a single W adatom on Cu(111) with 0.25 ML Au substituted into the top layer was studied in r²SCAN+rVV10 (remark: not checked against measurements; the added element's arrangement is assumed), where its minimum activation energy for surface diffusion by hopping equals 0.201 eV and its adatom–substrate atom exchange barrier equals 0.752 eV. Within PBE0-D3(BJ)//ωB97X-D3(BJ), the abstraction reaction YCl3 + SiCl3 → YCl2 + SiCl4 in the gas phase (remark: the same calculation in ωB97M-V missed its lab check on activation energies; the saddle lies below the separated products) is found to have an enthalpy of the doublet transition state relative to the separated reactants at 298 K of -42.5 kJ mol⁻¹. An O atom (bonded to 1 Zn at 1.90 Å, 1 Mg at 1.96 Å and 1 In at 2.07 Å; bonded to the added Mg; 2.1 Å into the amorphous InGaZnO4 from the interface) at Mg on Ga's site with added H (charge 0; 3.3 Å into the amorphous InGaZnO4 from the interface) in a stack of amorphous SiO2 on amorphous InGaZnO4 (model 2) was studied in HSE06 (remark: one small model of the interface), where its IAO partial charge on O in the ground state equals -1.19 e. A Sr–Si defect pair (SrZr–SiZr) in monoclinic ZrO2 (charge -1, spin 1/2, about C1 symmetry, nucleus: Zr with 7 O at 2.08 to 2.27 Å, 2.27 Å from the atom with the most spin) was studied in HSE06 (remark: this charge is never the stable one), where its CQ(⁹¹Zr) equals -35.2 MHz, its quadrupolar asymmetry parameter ηQ equals 0.07, its spin density integrated over the atom's Voronoi cell equals -0.015 electrons, its atomic s spin population ρs (PAW sphere) equals -0.003 electrons, its Np↑ − Np↓ in the atom's PAW sphere equals -0.001 electrons and its d-orbital spin population in the atom's PAW sphere equals -0.010 electrons.